Calculated properties

Calculations on a neutral V_Si center (site 3 of 7) in rhombohedral ordered Ge0.125Si0.875 (R3m) (32-atom cell) with WC yield a calculated gap between filled and empty levels of 0.000 eV.
Calculations on trigonal Al2Co3Fe (P-3m1) with GGA-PBEsol yield a magnetic moment of 0.83 μB/atom.